Computed values

crystal, case, method, remark, log10(r/s⁻¹) per free site from the gas at 1 Torr and 100 °C, log10(r/s⁻¹) per free site from the gas at 1 Torr and 200 °C, log10(r/s⁻¹) per free site from the gas at 1 Torr and 300 °C, log10(r/s⁻¹) per free site from the gas at 1 Torr and 400 °C
α-cristobalite SiO2(101) with 4.9 single silanols per nm², "reaction O-GeMe3* + H → O-GeMe2* + CH4 (ligand's removal by a hydrogen atom; following O-H* + GeMe4 → O-GeMe3* + CH4; the grafted Ge is bonded to one O of the surface), 1.63 nm² cell", transition-state theory on rev-vdW-DF2//r²SCAN+rVV10, not checked against measurements, -0.7, 0.5, 1.3, 1.8